Computed values

Fe4Co5 (I4/mmm) was studied in GGA-PBEsol, where its calculated energy gap equals 0.00 eV.

Within r²SCAN, Th(SeO3)2 (P21/c) is found to have a calculated energy gap of 4.54 eV.

BaPb2Cl6 (P-31m) was studied in HSE, where its calculated energy gap equals 4.56 eV.

Within r²SCAN, ScIr3B2 (P6/mmm) is found to have a calculated energy gap of 0.00 eV.

Within HSE, BiCoC3O3 (I4_1/amd) is found to have a calculated energy gap of 2.24 eV.

Within HSE, ScIrO3 (Pnma) is found to have a calculated energy gap of 3.16 eV.

Sc2TeO6 (P321) was studied in an optimally tuned hybrid with spin-orbit coupling, where its calculated energy gap equals 5.78 eV.

AlGeTe3 (P-31m) was studied in an optimally tuned hybrid with spin-orbit coupling, where its calculated energy gap equals 1.63 eV.

Within HSE06+D3, VW7S16 (P-6m2) is found to have a calculated energy gap of 0.00 eV.

Within HSE, Ca3Al2O6 (P1) is found to have a calculated energy gap of 5.73 eV.

Sr3CdO4 (Pm-3m) was studied in HSE, where its calculated energy gap equals 1.89 eV.

ZnAlAsSe (R3m) was studied in r2SCANh, where its calculated energy gap equals 2.55 eV.

Bi23TcTe24Se24 (Cm) was studied in HSE, where its calculated energy gap equals 0.00 eV.

Within HSE, NdGaTe2 (P2_1/m) (remark: 4f levels left out) is found to have a calculated energy gap of 1.30 eV.

spinel Dy2CdS4 was studied in HSE (remark: 4f levels left out), where its calculated energy gap equals 2.02 eV. Measurements on it find a band gap of 2.5 eV (spinel, another study gives 1.20 eV).

Mg3ZnS4 (P-43m) was studied in HSE, where its calculated energy gap equals 4.12 eV.